Computed values

## Al(CH3CH(CH2)CH3)2(acac) adsorbed on Al/Cu-terminated θ-CuAl2(101), acac: acetylacetonate
r2SCAN+rVV10//rev-vdW-DF2 results
remark: the same calculation in rev-vdW-DF2 missed its lab check on binding energies
ΔG of adsorption at 200 °C and a pressure of 10 Pa, harmonic adsorbate model: 0.29 eV
ΔG of adsorption at 300 °C and a pressure of 10 Pa, harmonic adsorbate model: 0.63 eV
ΔG of adsorption at 400 °C and a pressure of 10 Pa, harmonic adsorbate model: 0.97 eV

## H2O adsorbed on Al/Ru-terminated RuAl(110)
rev-vdW-DF2 results
remark: this method missed its lab check on binding energies
ΔG of adsorption at 200 °C and a pressure of 10 Pa, harmonic adsorbate model: 0.52 eV
ΔG of adsorption at 300 °C and a pressure of 10 Pa, harmonic adsorbate model: 0.72 eV
ΔG of adsorption at 400 °C and a pressure of 10 Pa, harmonic adsorbate model: 0.92 eV